crystal	symmetry	system	functional	result	expt.
L12 NbZn₃(111) surface	-	d_slab = 6.8 Å	GGA-PBEsol	density of states within about 0.2 eV of the Fermi energy 0.966 states/eV per atom	-
tetragonal SiS₂(110) surface	I4̄2d, No. 122	d_slab = 13.4 Å	TPSS	calculated smallest direct gap 2.662 eV	-
ε-W₂C	-	Bᵢ⁰, 27-atom simulation cell	GGA-PBE	maximum host-atom displacement Δr_max 0.065 Å	-
h-MgO(112̄0) surface	-	d_slab = 5.3 Å	DFT-LDA	calculated smallest direct gap 3.103 eV	bulk MgO (magnesia, Fm-3m): band gap 7.8 eV